Simulation summary

the gas-phase reaction Sc(MeCp)3 → Sc(MeCp)2 + MeCp / PBE0-D3(BJ) / shortest Sc-C separation between the reactant's central atom and its leaving ligand: 2.497 Å / d_max(Sc-C) to the leaving ligand in the reactant: 2.650 Å / total Mayer-Wiberg bond order to the leaving ligand: 0.96 / net Bader charge on the leaving group in the reactant: -0.61 e / non-ZPE-corrected dissociation energy to fragments in their unrelaxed geometries: 392 kJ/mol
gas-phase reaction Sc(allyl)3 → Sc(allyl)2 + allyl / PBE0-D3(BJ) / shortest Sc-C separation between the reactant's central atom and its leaving ligand: 2.397 Å / d_max(Sc-C) to the leaving ligand in the reactant: 2.443 Å / total Mayer-Wiberg bond order to the leaving ligand: 0.85 / net Bader charge on the leaving group in the reactant: -0.61 e / non-ZPE-corrected dissociation energy to fragments in their unrelaxed geometries: 345 kJ/mol